According to r2SCAN+rVV10, monoclinic Li$_{3}$TlU$_{2}$Se$_{6}$ (space group C2/m) has an E$_{form}$ of -1.30 eV per atom.
At the DFT (r2SCAN) level, tetragonal Mg$_{7}$In (space group I4/mmm) shows an E$_{form}$ of -0.04 eV per atom.
At the DFT (r2SCAN) level, LiTl3F6 (space group Fm-3m) shows an E$_{form}$ of -2.23 eV per atom.
According to r2SCAN+U, rhombohedral CrV$_{3}$(PO$_{4}$)$_{6}$ (space group R3) has an E$_{form}$ of -2.37 eV per atom.
At the r2SCAN+rVV10 level, Cs3Sn2Br7 (space group I4/mmm) shows an E$_{form}$ of -1.47 eV per atom.
According to DFT (r2SCAN), orthorhombic CsTiO(AsO$_{4}$) (space group Pna2$_{1}$) has an E$_{form}$ of -2.34 eV per atom.
At the DFT (r2SCAN) level, tetragonal Y$_{2}$AgAl (space group P4/mmm) shows an E$_{form}$ of -0.38 eV per atom.
According to DFT (r2SCAN), monoclinic NaRhF₆ (space group C2/m, #12) has an E$_{form}$ of -2.00 eV per atom.
According to DFT (r2SCAN), tetragonal Sc$_{6}$RuAl (space group I4/mmm) has an E$_{form}$ of -0.25 eV per atom.
At the r2SCAN+rVV10 level, Ag2ZnI4 (space group I-42m) shows an E$_{form}$ of -0.43 eV per atom.
At the DFT (r2SCAN) level, hexagonal LaIr$_{3}$Pd$_{2}$ (space group P6/mmm) shows an E$_{form}$ of -0.44 eV per atom.
At the DFT (r2SCAN) level, Ti3Mn2Ga3 (space group P-62m) shows an E$_{form}$ of -0.31 eV per atom.
At the DFT (r2SCAN) level, tetragonal Sc$_{2}$TiRu$_{3}$ (space group P4/mmm) shows an E$_{form}$ of -0.67 eV per atom.
At the DFT (r2SCAN) level, orthorhombic Zr$_{2}$Co$_{3}$ (space group Fdd2) shows an E$_{form}$ of -0.16 eV per atom.
At the DFT (r2SCAN) level, cubic TiTa$_{2}$Nb (space group F-43m) shows an E$_{form}$ of 0.05 eV per atom.
At the DFT (r2SCAN) level, BaMgAuGa2 (space group Imm2) shows an E$_{form}$ of -0.56 eV per atom.
According to r2SCAN+U, rhombohedral PbCu$_{2}$MnCl$_{6}$ (space group R-3) has an E$_{form}$ of -1.09 eV per atom.
According to DFT (r2SCAN), orthorhombic LiYO$_{2}$ (space group Pnma) has an E$_{form}$ of -3.17 eV per atom.
According to DFT (r2SCAN), tetragonal ScZr$_{2}$Zn (space group I4/mmm) has an E$_{form}$ of -0.17 eV per atom.
At the DFT (r2SCAN) level, orthorhombic Sr$_{2}$MgIr$_{2}$ (space group Immm) shows an E$_{form}$ of -0.30 eV per atom.
At the DFT (r2SCAN) level, Ti2VCuN (space group P4/mmm) shows an E$_{form}$ of -0.82 eV per atom.
At the DFT (r2SCAN) level, Ni5Ga6 (space group Immm) shows an E$_{form}$ of -0.37 eV per atom.
At the DFT (r2SCAN) level, Y8Ge3PSe4 (space group R-3m) shows an E$_{form}$ of -1.74 eV per atom.
At the DFT (r2SCAN) level, monoclinic Ta$_{3}$NbPt (space group P2$_{1}$/m) shows an E$_{form}$ of -0.32 eV per atom.
At the r2SCAN+rVV10 level, triclinic C$_{16}$H$_{24}$Cl$_{2}$N$_{2}$O$_{4}$ (space group P-1) shows an E$_{form}$ of -0.30 eV per atom.
At the DFT (r2SCAN) level, hexagonal La$_{3}$CuAg$_{2}$In$_{3}$ (space group P-62m) shows an E$_{form}$ of -0.50 eV per atom.
According to r2SCAN+rVV10, orthorhombic Sr$_{3}$NbAs$_{3}$O (space group Pnma) has an E$_{form}$ of -1.68 eV per atom.
At the r2SCAN+rVV10 level, triclinic OsF$_{7}$ (space group P-1) shows an E$_{form}$ of -1.74 eV per atom.
According to DFT (r2SCAN), trigonal Sr$_{3}$Cu$_{2}$Cd$_{2}$P$_{4}$ (space group P-3m1) has an E$_{form}$ of -0.85 eV per atom.
At the DFT (r2SCAN) level, tetragonal AgScSe$_{2}$ (space group P-42$_{1}$m) shows an E$_{form}$ of -1.25 eV per atom.
According to DFT (r2SCAN), BaAl2Ge2O8 (space group C2/c) has an E$_{form}$ of -2.68 eV per atom.
According to DFT (r2SCAN), tetragonal LiGdCr$_{2}$O$_{8}$ (space group I-4m2) has an E$_{form}$ of -2.36 eV per atom.